First-principles data

* Ga5P2As2Sb [Cm], +2% biaxial strain in the (001) plane: PET-OMAD-S+D3(BJ) (machine-learned potential) E_strain 6.484 meV atom⁻¹, ⟨σ∥⟩ (tension positive) 2.319 GPa
* ordered Hf0.5Ti0.5B [P21/m], -1% equibiaxial strain in (001): PET-OMat-S (machine-learned potential) E_strain 3.250 meV atom⁻¹, ⟨σ∥⟩ (tension positive) -4.486 GPa
* ZnTe [P6422], +2.25% biaxial strain in the (0001) plane, other dimensions held: MACE-MPA-0 (machine-learned potential) E_strain 8.892 meV atom⁻¹, ⟨σ∥⟩ (tension positive) 2.277 GPa
* In5GaAsP2Sb3 [Pm], [010], [001] shear strain component = +5.4%: PBEsol+D3(BJ) E_strain 5.600 meV atom⁻¹, shear stress σs 1.165 GPa
* W2GeSi3 [Cmmm], -3% uniaxial strain along [100], other dimensions held: SevenNet-0 (machine-learned potential) E_strain 9.672 meV atom⁻¹, uniaxial stress σ (positive in tension) -7.573 GPa
* Mg2In2O5 [P63/mmc], -2% biaxial strain in the (11-20) plane: GGA-PBE E_strain 5.592 meV atom⁻¹, ⟨σ∥⟩ (tension positive) -3.136 GPa
* GaAl5P3As3 [P3m1], -2% equibiaxial strain in (0001): GFN1-xTB (tight binding) E_strain 8.238 meV atom⁻¹, ⟨σ∥⟩ (tension positive) -3.138 GPa
* Mg2Cd3HgTe6 [Cm], +2% biaxial strain in the (100) plane: MACE-MPA-0 (machine-learned potential) E_strain 2.964 meV atom⁻¹, ⟨σ∥⟩ (tension positive) 0.654 GPa
* ordered Sn1.5Ge1.5As4 [R3], uniaxial [0001] strain of -1%: GGA-PBE E_strain 0.555 meV atom⁻¹, uniaxial stress σ (positive in tension) -0.673 GPa
* ordered BaZr0.5Ti0.5O3 [P4mm], [100] axis strained by +2%, remaining dimensions unchanged: rigid-ion Morse (force field) (remark: doubtful) E_strain 5.110 meV atom⁻¹, uniaxial stress σ (positive in tension) 5.812 GPa
* GaAl6PAs6 [Imm2], +3% shear strain between [010] and [100]: GFN1-xTB (tight binding) E_strain 1.190 meV atom⁻¹, shear stress σs 0.583 GPa
* Pt3Pd5Si8 [Pm], [001], [010] shear strain component = +2.4%: SevenNet-l3i5 (machine-learned potential) E_strain 0.939 meV atom⁻¹, shear stress σs 0.820 GPa